Calculations on La6Sn3O2 (space group I4/mmm) with r²SCAN+rVV10 yield a calculated band-gap energy of 0.0 eV.
With hybrid DFT (HSE06), we obtain for MgAl2GeN4 (space group Pmn21) a calculated band-gap energy of 4.9 eV.
Calculations on Ca8Pt7CF48 (space group R-3) with r²SCAN0 yield a calculated band-gap energy of 6.1 eV.
With DFT (r2SCAN), we obtain for TaNb8 (space group I4/mmm) a calculated band-gap energy of 0.0 eV.
With r²SCAN+rVV10, we obtain for SrAg2SiSe4 (space group I-42m) a calculated band-gap energy of 0.4 eV.
Calculations on La4N2Se3 (space group C2/c) with hybrid DFT (HSE06) yield a calculated band-gap energy of 2.4 eV.
With hybrid DFT (HSE06), we obtain for MgCd24Be7Se32 (space group P-43m) a calculated band-gap energy of 2.1 eV.
With hybrid DFT (HSE06), we obtain for CrTeBr (space group Pmmn) a calculated band-gap energy of 0.0 eV.